Simulation summary

Compound; Symmetry; Case; measured; Theory; Result
CoYSr2O5; P1; -; -; r2SCAN+U; "volumetric mass density 5.65 g/cm3; energy above the convex hull of competing phases 26 meV/atom"
PtSr5C2S2; P3m1; -; -; DFT-r2SCAN; "volumetric mass density 4.14 g/cm3; atomization energy per atom 4.77 eV/atom"
ScVO5P; C2/c; -; -; r2SCAN+U; "volumetric mass density 3.60 g/cm3; energy above the convex hull of competing phases 35 meV/atom"
VAlCa2O6; Cc; -; -; DFT-r2SCAN; "volumetric mass density 4.06 g/cm3; energy above the convex hull of competing phases 55 meV/atom; atomization energy per atom 6.05 eV/atom"
WVScO7; P2_1/c; -; -; r2SCAN+rVV10; "volumetric mass density 5.20 g/cm3; energy above the convex hull of competing phases 75 meV/atom; atomization energy per atom 6.52 eV/atom"
VMn2Te5; C2; -; -; r2SCAN+rVV10; "volumetric mass density 6.16 g/cm3; energy above the convex hull of competing phases 123 meV/atom; atomization energy per atom 3.42 eV/atom; density of states at the Fermi level 0.31 per eV per atom"
ZnNd2SrO5; P4/ncc; ISPIN = 1; -; DFT-r2SCAN; volumetric mass density 6.72 g/cm3
InCo6N3; P-4m2; -; -; DFT-r2SCAN; "volumetric mass density 7.39 g/cm3; energy above the convex hull of competing phases 361 meV/atom; atomization energy per atom 4.17 eV/atom; density of states at the Fermi level 0.48 per eV per atom"
FeNbTe2; Pmna; -; -; DFT-r2SCAN; "volumetric mass density 6.78 g/cm3; energy above the convex hull of competing phases 58 meV/atom; atomization energy per atom 4.26 eV/atom; density of states at the Fermi level 0.37 per eV per atom"
MgSi2C2O; R3m; -; -; DFT-r2SCAN; "volumetric mass density 3.27 g/cm3; energy above the convex hull of competing phases 73 meV/atom; atomization energy per atom 5.97 eV/atom"
SnCuW2; P3; -; -; DFT-r2SCAN; "volumetric mass density 11.91 g/cm3; energy above the convex hull of competing phases 69 meV/atom; atomization energy per atom 5.70 eV/atom; density of states at the Fermi level 0.30 per eV per atom"
HfLaO; Pbcm; -; -; DFT-r2SCAN; "volumetric mass density 9.75 g/cm3; energy above the convex hull of competing phases 28 meV/atom; atomization energy per atom 6.40 eV/atom; density of states at the Fermi level 0.53 per eV per atom"
Pt3NbSi; C2/m; -; -; DFT-r2SCAN; "volumetric mass density 15.27 g/cm3; energy above the convex hull of competing phases 214 meV/atom; atomization energy per atom 6.20 eV/atom; density of states at the Fermi level 0.51 per eV per atom"
HfGaN; P3m1; -; -; DFT-r2SCAN; "volumetric mass density 10.23 g/cm3; energy above the convex hull of competing phases 148 meV/atom; atomization energy per atom 5.79 eV/atom; density of states at the Fermi level 0.25 per eV per atom"
TaInF3; P1; -; -; DFT-r2SCAN; "volumetric mass density 6.35 g/cm3; energy above the convex hull of competing phases 37 meV/atom; atomization energy per atom 5.07 eV/atom; density of states at the Fermi level 0.11 per eV per atom"
Cs4Cu4MgCoAlF24; P2/m; -; -; r2SCAN+U; "volumetric mass density 4.21 g/cm3; energy above the convex hull of competing phases 33 meV/atom"
CoYGe; P-62m; -; -; DFT-r2SCAN; "volumetric mass density 6.67 g/cm3; energy above the convex hull of competing phases 57 meV/atom; atomization energy per atom 4.84 eV/atom; density of states at the Fermi level 0.24 per eV per atom"
Sr2CaPbO; P4/mmm; -; -; DFT-r2SCAN; "volumetric mass density 5.60 g/cm3; energy above the convex hull of competing phases 41 meV/atom; atomization energy per atom 3.94 eV/atom; density of states at the Fermi level 0.01 per eV per atom"
TmCrGe; I4/mmm; -; -; DFT-r2SCAN; "volumetric mass density 8.39 g/cm3; energy above the convex hull of competing phases 1 meV/atom; density of states at the Fermi level 0.34 per eV per atom"
Ta2NdRbO6; Cm; -; -; DFT-r2SCAN; "volumetric mass density 7.70 g/cm3; energy above the convex hull of competing phases 125 meV/atom; density of states at the Fermi level 0.13 per eV per atom"
MoTi2Te4; C2/m; -; -; DFT-r2SCAN; "volumetric mass density 6.69 g/cm3; energy above the convex hull of competing phases 124 meV/atom; atomization energy per atom 4.02 eV/atom; density of states at the Fermi level 0.36 per eV per atom"
YCoAl4; Pmma; -; -; DFT-r2SCAN; "volumetric mass density 4.20 g/cm3; energy above the convex hull of competing phases 5 meV/atom; atomization energy per atom 4.38 eV/atom; density of states at the Fermi level 0.29 per eV per atom"
GaNiO3; R3c; -; -; r2SCAN+U; "volumetric mass density 6.24 g/cm3; energy above the convex hull of competing phases 82 meV/atom; density of states at the Fermi level 0.15 per eV per atom"
TeS; P3_221; ISPIN = 1; -; r2SCAN+rVV10; "volumetric mass density 4.63 g/cm3; atomization energy per atom 2.74 eV/atom"
In3Rb; P4/mmm; -; -; DFT-r2SCAN; "volumetric mass density 4.00 g/cm3; atomization energy per atom 2.11 eV/atom; density of states at the Fermi level 0.135 per eV per atom"
Mn3CdS4; P-43m; -; -; DFT-r2SCAN; "volumetric mass density 3.76 g/cm3; energy above the convex hull of competing phases 13 meV/atom; atomization energy per atom 3.85 eV/atom"
Zr4Y4O5N4I6; Immm; -; -; r2SCAN+rVV10; "volumetric mass density 5.19 g/cm3; energy above the convex hull of competing phases 32 meV/atom; atomization energy per atom 6.16 eV/atom"
Co3B2; Pnnm; -; -; DFT-PBEsol; "volumetric mass density 8.08 g/cm3; density of states at the Fermi level 0.90 per eV per atom"
AgGeF3; P2_13; -; -; DFT-r2SCAN; "volumetric mass density 4.48 g/cm3; energy above the convex hull of competing phases 44 meV/atom; atomization energy per atom 3.78 eV/atom"
Ir2SnO6; C2/m; ISPIN = 1; -; r2SCAN+rVV10; "volumetric mass density 10.11 g/cm3; atomization energy per atom 5.12 eV/atom"
InSb; Pa-3; -; "InSb (F-43m): cohesive energy 523 kJ/mol (enthalpy of atomization); InSb (cubic, F-43m): density 5.78 g/cm³"; r2SCAN+rVV10; "volumetric mass density 6.24 g/cm3; energy above the convex hull of competing phases 71 meV/atom; atomization energy per atom 2.85 eV/atom; density of states at the Fermi level 0.03 per eV per atom"
AuCuSe; Cmcm; -; -; r2SCAN+rVV10; "volumetric mass density 9.55 g/cm3; energy above the convex hull of competing phases 92 meV/atom; atomization energy per atom 3.58 eV/atom; density of states at the Fermi level 0.04 per eV per atom"